DFT-PBEsol run on α-cristobalite SiO2(101) surface with 4.9 single silanol groups per nm², band of the O-H stretch of OH bonded to Hf (the highest in wavenumber of 3 such; one mode per cell) at the reacting site before the step Hf-O-H* + AlMe3 → Hf-O-AlMe2* + CH4 (earlier: HfCl4 binds at O-H and loses Cl as HCl, then H2O replaces the grafted group's Cl with OH, releasing HCl (three times)), computational cell 1.6 nm² in area (remark: not checked against measurements) finished: integrated IR absorption intensity per cell, polarised along the surface normal = 110 km/mol
DFT-r2SCAN run on Zn on the Si site at the (011) twin boundary in MnP-type NiSi, 3.01 at/nm² of solute (remark: the solute's site lies off the boundary plane) finished: minimum Zn–Ni separation = 2.39 angstrom, minimum Zn–Si separation = 2.60 angstrom, QTAIM (Bader) atomic charge of the Zn solute = 0.33 e, GB expansion along the plane normal, referenced to the clean GB = -0.01 angstrom
RPBE//r²SCAN+rVV10 run on AlN (0001) slab carrying 0.75 F per top Al plus 4.0 adsorbed HF per nm², reaction HF(g) → HF(surface, split or whole), periodic surface cell, 1.00 nm² in area (remark: not checked against measurements; a rebuilt layer, which a real surface needn't reach; the polar slab has an unscreened field) finished: cumulative average reaction energy up to this coverage, starting from zero = -1.69 eV, mean energy of reaction for raising the coverage from 2.0 per nm² to this value = -1.96 eV
rev-vdW-DF2 run on conversion of adsorbed N2H4 to adsorbed NH2NH plus adsorbed hydrogen on Ru(0001) covered beforehand by 1.3 DMBD per nm², 1.59 nm² cell, dmbd: 2,3-dimethylbutadiene (remark: not checked against measurements) finished: reaction energy with each species adsorbed separately = -0.75 eV
DFT-HSE06 run on InAl3As4 (P-43m, no. 215), Pd_In defect, atomically ordered alloy, each species in equilibrium with its pure elemental phase (remark: a hybrid suits this metal reservoir poorly; not checked against measurements) finished: defect formation energy ΔHD,q (q = -3, EF = EV) = 6.43 eV
harmonic transition-state theory on r²SCAN+rVV10//rev-vdW-DF2 run on Hf(NH3)F2(ads) → Hf(NH3)F(ads) + F(ads) on HfN(100) with mixed Hf/N termination (remark: the same calculation in rev-vdW-DF2 missed its lab check on barriers) finished: log10 of the forward rate constant in s⁻¹ at 200 °C = -2.5, log10 of the forward rate constant in s⁻¹ at 300 °C = -0.1, log10 of the forward rate constant in s⁻¹ at 400 °C = 1.6, log10(k_rev/s⁻¹) at 300 °C, per site at unit coverages = 8.1
HSE06-D3(BJ)//r²SCAN+rVV10 run on β-Si3N4(0001) with 6.0 NH2 and 6.0 NH per nm², reaction N-InMe(NH2)* + NH3 → N-In(NH2)2* + CH4 (co-reactant's ligand exchange; following N-H* + InMe3 → N-InMe2* + CH4 and then N-InMe2* + NH3 → N-InMe(NH2)* + CH4; the grafted In is bonded to one N and two NH2 of the surface), 1.50 nm² cell finished: vacuum-aligned lowest empty level of the slab after reaction and purge of any gaseous product = -1.02 eV
DFT-HSE06 run on m-HfO2, (C_O + La_Hf) complex, charge +2, spin 1/2, on the O site with 3 Hf at a mean 2.08 Å, about C1 symmetry, nucleus: La with 7 O at 2.23 to 2.90 Å, part of the defect, 3.22 Å from the atom with the most spin finished: spin density integrated over the atom's Voronoi cell = 0.012 electrons, integrated p spin density inside the atomic PAW sphere = 0.002 electrons, atomic d spin population ρd (PAW sphere) = 0.004 electrons, f-orbital spin population in the atom's PAW sphere = 0.001 electrons
HISS run on V_O near the SiO2/relaxed Si0.25Ge0.75(001) interface, 2.9 Å deep in the a-SiO2 layer measured from interface 2, bonded to 2 Si (remark: one site in one model; shallow levels aren't counted) finished: stable charge state across the Si0.25Ge0.75 band gap = 0.00 e
DFT-HSE06 run on H in an interstitial position in amorphous In-Ga-Sn-Zn oxide (In:Ga:Sn:Zn = 2:1:1:2) (remark: a learned potential made the glass; the activation energy is too high, to judge by measurements on In-Ga-Zn oxides) finished: standard deviation over samples of the long-range migration barrier from the deepest site, charge +1 = 0.19 eV
rev-vdW-DF2//r²SCAN+rVV10 run on fluorinated monoclinic ZrO2(-111), with 18.0 F per nm², reaction Zr(Me2amd)2* + 2 F* → Zr vacancy + ZrF2(Me2amd)2(g) (Me2amd = N,N'-dimethylacetamidinate) at a top Zr atom (originally bonded to 6 F; already out on the surface, 6.4 Å from its lattice site), in a rebuilt form of the surface, 1.33 nm² cell (remark: not checked against measurements; includes a rearrangement of the surface; the last uptake includes an O atom's return to its site; the surface has many rebuilt forms, and lower ones may exist; the surface is metastable, as it has a lower form) finished: ΔE_des of the etch product = 3.25 eV
rev-vdW-DF2 run on TaCl5 adsorbed on the Si-terminated TaSi2(10-12) surface pre-covered by 7.9 Cl nm⁻², slab area 1.53 × 10⁻¹⁴ cm² per cell (remark: this method missed its lab check on clean surfaces; the surface itself rearranges; the layer rearranges into a lower form than its reference; may include a further rebuilding of the surface; the clean surface was searched harder than the layer; it binds differently on the clean surface) finished: change in adsorption energy relative to the clean surface (positive = weaker binding) = 1.39 eV
r²SCAN+rVV10 run on (100) surface of Si0.5Ge0.5 with each dimer capped by OH at silicon and H at germanium, the groups alternating sides along the row, N atom (in C8H25N4Zr; bonded to 2 C and Zr; one of 3 alike) of reacted Zr(NMe2)4 (turned into C8H25N4Zr (with H from the slab, on O)), adsorbed at a surface density of 0.82 × 10¹⁴ per cm² (remark: one random arrangement of the alloy; other products may be lower) finished: min. N-C bond distance = 1.44 angstrom, N-C bond length (max) = 1.45 angstrom, N–Zr bond length = 2.06 angstrom, height h above the top non-H atom of the adsorbate-free slab = 3.2 angstrom
transition-state theory on PBEsol run on one V adatom on a single-layer h-BN sheet (remark: the same calculation in r2SCAN+rVV10 missed its lab check on barriers; the prefactor is assumed, and may be tenfold off) finished: jump rate per path along the easiest diffusion direction at 25 °C = 2.1e+08 s⁻¹, jump rate per path along the easiest diffusion direction at 100 °C = 2.1e+09 s⁻¹, jump rate per path along the easiest diffusion direction at 250 °C = 3.1e+10 s⁻¹, jump rate per path along the easiest diffusion direction at 400 °C = 1.5e+11 s⁻¹
RPBE run on lone oxygen adatom on otherwise adsorbate-free β-Mo2N(001) (remark: the same calculation in r2SCAN+rVV10 missed its lab check on barriers) finished: Ed (hopping, easiest direction) = 0.328 eV, Ea for hopping along the second-fastest diffusion direction = 0.398 eV
DFT-r2SCAN run on silicon vacancy close to the Si(001)/Al2O3 interface, 8.6 Å into the Si from interface 2, the lower (001) face of Si against Al2O3, at a site bonded to 4 Si, Fermi level at the VBM of Si, against Si (remark: one site in one model; a nearby site is lower; a lower state of another sort isn't counted; not checked against measurements) finished: formation energy for a defect charge of +2 = 4.39 eV